DFT results

## OCH₃-functionalized α-cristobalite SiO₂(101) (4.9 groups nm⁻²), reaction OMe* + SiMe3(NMe2) → NMe2* + SiMe3(OMe) (SiMe3(NMe2) = (dimethylamino)trimethylsilane), 1.63 nm² cell, gas at 10 Pa
transition-state theory on optB88-vdW//r2SCAN+rVV10 results
remark: r2SCAN+rVV10 missed its lab check on sticking probabilities; a lower, reacted state exists
log10 of net reaction events per site per second at 150 °C, disregarding competing reactions: -20.4
log10 of net reaction events per site per second at 250 °C, disregarding competing reactions: -17.4
log10 of net reaction events per site per second at 350 °C, disregarding competing reactions: -15.3
log10 of net reaction events per site per second at 450 °C, disregarding competing reactions: -13.8